Simulation summary

crystal  symmetry  system  method  remark  result
TiIrGe  Pnma  -  DFT-HSE06  -  density of states within about 0.4 eV of the Fermi level 0.509 states/eV per atom
SnInCu₆  P-6m2, #187  zinc substituting for copper (site 2 of 2), 1 in 18  WC  -  density of states within about 0.4 eV of the Fermi level 0.274 states/eV per atom
RhRuBa₂Ge₂  P-4m2, #115  -  vdW-DF2  -  density of states within about 0.4 eV of the Fermi level 0.582 states/eV per atom
CuPd₄  Fmmm, #69  -  PBEsol+SOC  -  density of states within about 0.4 eV of the Fermi level 1.397 states/eV per atom
Ni₅PtCoFe₅  Cm, #8  -  BEEF-vdW  -  density of states within about 0.4 eV of the Fermi level 0.917 states/eV per atom; spin polarisation near the Fermi level -54.58 %; largest spin moment on one atom 2.707 μB
TiSn3S4Te4  C2  Bi substituting for Sn (next to 2 S and 4 Te), 1 in 6  rev-vdW-DF2  -  density of states within about 0.4 eV of the Fermi level 0.398 states/eV per atom
Cu₂PdSc₂  P4/mbm, #127  -  AM05  -  density of states within about 0.4 eV of the Fermi level 0.780 states/eV per atom
Ti₅NbSi₆  Immm, #71  neutral titanium vacancy (site 2 of 3), 24-atom cell  DFT-r2SCAN  doubtful: the average over energy may be far from the value at the Fermi level itself, and can even change the other way  density of states within about 0.4 eV of the Fermi level 0.563 states/eV per atom
SnAg₃  I4/mmm, #139  zinc substituting for silver (site 1 of 2), 1 in 24  r²SCAN+SOC  -  density of states within about 0.4 eV of the Fermi level 0.283 states/eV per atom
Ni₅Pt₃Fe₄  P4/mmm, #123  neutral platinum vacancy (next to 8 Fe and 4 Ni), 48-atom cell  DFT-r2SCAN  -  density of states within about 0.4 eV of the Fermi level 0.817 states/eV per atom; spin polarisation near the Fermi level -64.72 %; net spin moment of the cell 68.47 μB; largest spin moment on one atom 3.160 μB
Cu4TlS3  P4/mmm  neutral Cu interstitial, 32-atom cell  OFR2  -  density of states within about 0.4 eV of the Fermi level 0.434 states/eV per atom
Ag₄Sc₃Ge₂  P31m, #157  -  DFT-PBEsol  -  density of states within about 0.4 eV of the Fermi level 0.478 states/eV per atom
BaAu2InBi  I-4m2  Ga substituting for In, 1 in 5  optPBE-vdW  -  density of states within about 0.4 eV of the Fermi level 0.507 states/eV per atom
Zn₂YbAs₂  P-3m1, #164  -  vdW-DF-cx  doubtful  density of states within about 0.4 eV of the Fermi level 0.020 states/eV per atom
Zr₅BN₄  I4/m, #87  -  GAM  -  density of states within about 0.4 eV of the Fermi level 0.283 states/eV per atom
BiMnMg₁₄  P-6m2, #187  neutral manganese-on-magnesium antisite (next to 1 Bi, 10 Mg and 1 Mn), 32-atom cell  DFT-HSE06  -  density of states within about 0.4 eV of the Fermi level 0.392 states/eV per atom; spin polarisation near the Fermi level -9.59 %; net spin moment of the cell 12.36 μB; largest spin moment on one atom 4.605 μB
Mo₃TaSe₈  Pmm2, #25  -  rev-vdW-DF2  -  density of states within about 0.4 eV of the Fermi level 0.345 states/eV per atom
Mn₃NbHf₂  P4/mmm, #123  -  DFT-r2SCAN  -  density of states within about 0.4 eV of the Fermi level 0.725 states/eV per atom; spin polarisation near the Fermi level -30.76 %; largest spin moment on one atom 2.921 μB
PdPt₆Ir  P4/mmm, #123  -  SCAN  -  density of states within about 0.4 eV of the Fermi level 1.396 states/eV per atom
Ti₅Ba₂O₉  P4/mmm, #123  -  DFT-HSE06  -  density of states within about 0.4 eV of the Fermi level 0.244 states/eV per atom
Sn₃V₂S₁₀  C2/m, #12  -  HSE03  -  density of states within about 0.4 eV of the Fermi level 0.107 states/eV per atom; spin polarisation near the Fermi level 70.17 %; largest spin moment on one atom 1.198 μB
kagome FeGe  -  rhodium substituting for germanium (site 2 of 2), 1 in 18  HISS  -  density of states within about 0.4 eV of the Fermi level 0.317 states/eV per atom; spin polarisation near the Fermi level 2.32 %; net spin moment of the cell 45.57 μB; largest spin moment on one atom 2.778 μB
GaAlB₄  Immm, #71  -  DFT (LDA)  -  density of states within about 0.4 eV of the Fermi level 0.133 states/eV per atom
Al₂GaHf  I4/mmm, #139  neutral gallium-on-aluminum antisite, 36-atom cell  r²SCAN+D3(BJ)-ATM  -  density of states within about 0.4 eV of the Fermi level 0.278 states/eV per atom